Calculated properties

According to the Bethe-Salpeter equation (on r2SCAN's bands), cubic cesium hexachloropalladate(IV) in Fm$\bar{3}$m, #225 has a S$_{1}$ exciton binding energy (BSE) of 1.561 eV, an energy of the first bright exciton relative to the lowest singlet exciton of 1057 meV, a total oscillator strength density of the lowest-lying bright exciton of 0.74 per nm³ and a ΔE$_{ST}$ of 337.5 meV. At the r²SCAN level, PdGeS in P213 shows a magnetization M of 0.0 μ_B/atom.